Simulation summary

amorphous InGaZnO4 of low density (5.53 g/cm³), In atom (neighbours O at 2.10, 2.11, 2.11, 2.15 and 2.23 Å; nearest metal Zn at 3.03 Å; 5.03 Å from the defect) at an O vacancy (charge +1; the missing O was bonded to 3 In and 1 Ga; nearest metals In at 1.8 Å, Ga at 2.0 Å, In at 2.5 Å, In at 2.6 Å and Zn at 3.2 Å) by HSE06 on r²SCAN geometries (remark: a learned potential made the glass; this form is never the stable one in HSE06) -> l = 0 component of the spin population in the atom's PAW augmentation sphere 0.005 electrons, l = 1 projected spin population in the atom's PAW augmentation sphere 0.003 electrons, n_d↑ − n_d↓ in the atom's PAW sphere 0.001 electrons
non-crystalline In-Zn oxide of metal composition In:Zn = 1:3, In atom (neighbours O at 2.12, 2.16, 2.21, 2.23, 2.28 and 2.28 Å; nearest metal Zn at 3.05 Å; 3.59 Å from the defect) at an O vacancy (charge +1; the missing O was bonded to 2 In and 1 Zn; nearest metals Zn at 1.8 Å, In at 2.2 Å, In at 2.3 Å, Zn at 3.2 Å and Zn at 3.3 Å) by HSE06 on r²SCAN geometries (remark: a learned potential made the glass; it may ionize in a larger cell; this form is never the stable one in HSE06) -> l = 0 component of the spin population in the atom's PAW augmentation sphere 0.002 electrons, l = 1 projected spin population in the atom's PAW augmentation sphere 0.000 electrons, n_d↑ − n_d↓ in the atom's PAW sphere 0.000 electrons
amorphous In-Ga-Zn-O (In:Ga:Zn = 3:2:1), In atom (neighbours O at 2.14, 2.14, 2.19, 2.19, 2.25 and 2.29 Å; nearest metal Ga at 3.20 Å; 4.66 Å from the defect) at an O vacancy (charge +1; the missing O was bonded to 1 In and 2 Ga; nearest metals Ga at 1.8 Å, Ga at 2.1 Å, In at 2.6 Å, Ga at 3.3 Å and Zn at 3.6 Å) by HSE06 on r²SCAN geometries (remark: a learned potential made the glass; it may ionize in a larger cell; this form is never the stable one in HSE06) -> l = 0 component of the spin population in the atom's PAW augmentation sphere 0.004 electrons, l = 1 projected spin population in the atom's PAW augmentation sphere 0.001 electrons, n_d↑ − n_d↓ in the atom's PAW sphere 0.000 electrons
non-crystalline In-Ga oxide of metal composition In:Ga = 1:5, O atom (neighbours Ga at 1.87 Å (which has 4 O), Ga at 1.87 Å (4 O), Ga at 1.92 Å (3 O); 3.24 Å from the defect) at an O vacancy (charge +1; the missing O was bonded to 3 Ga; nearest metals Ga at 1.7 Å, Ga at 2.7 Å, Ga at 2.7 Å, Ga at 3.2 Å and Ga at 3.3 Å) by LAK on r²SCAN geometries (remark: a learned potential made the glass; this form is never the stable one in HSE06) -> l = 0 component of the spin population in the atom's PAW augmentation sphere 0.007 electrons, l = 1 projected spin population in the atom's PAW augmentation sphere 0.043 electrons